Crystal  Space group  Theory  Result
C$_4$H$_6$MnN$_6$O$_3$  No. 14  r2SCAN+rVV10  CBM effective mass 4.80 m0
CuPt2RhO6  Cmmm  r2SCAN+U  occupation n_3d per Cu atom 9.3; occupied Cu 3d band centre relative to E$_F$ -4.04 eV; occupation n_5d per Pt atom 7.7; occupied Pt 5d band centre relative to E$_F$ -4.50 eV; occupation n_4d per Rh atom 7.5; occupied Rh 4d band centre relative to E$_F$ -2.54 eV
CsPt$_2$Se$_3$  No. 166  r2SCAN+rVV10  bulk elastic modulus 33 GPa
Ni$_2$NbGa  No. 194  DFT (r2SCAN)  mean atoms-in-molecules (AIM) charge on Ni -0.71 e; mean atoms-in-molecules (AIM) charge on Nb 1.29 e; mean atoms-in-molecules (AIM) charge on Ga 0.12 e